Within PBEsol on rescaled r²SCAN geometries, one additional N atom incorporated in an amorphous Ru37Ta37N26 matrix (in one cell, at the most stable site, with nearby atoms Ta 2.05, Ta 2.05, Ta 2.09, Ru 2.17 Å away, without zero-point energy) (remark: not checked against measurements; a learned potential made the glass) is found to have a solution energy at the most stable site (per atom, from N2 gas) of -1.54 eV.
Within PBEsol on rescaled r²SCAN geometries, one additional O atom incorporated in an amorphous Ru70Ta30 matrix (in one cell, at the most stable site, with nearby atoms Ta 2.02, Ta 2.07, Ta 2.09, Ru 2.27 Å away, without zero-point energy) (remark: not checked against measurements; the glass itself settled at a site, which makes this unsure; a most stable site has a host atom moved to another place, and a lower one may have been missed; a learned potential made the glass) is found to have a solution energy at the most stable site (per atom, from triplet O2 gas) of -2.51 eV.
an extra Ar atom in amorphous TiSi (in one cell, at the most stable site, with nearby atoms Ti 2.50, Ti 2.67, Si 3.13 Å away, without zero-point energy) was studied in PBEsol on rescaled r²SCAN geometries (remark: not checked against measurements; a site's energy may be too low, if the glass itself settled; a most stable site has a host atom moved to another place, and a lower one may have been missed; a learned potential made the glass), where its solution energy at the most stable site (per atom, from Ar gas) equals 4.66 eV.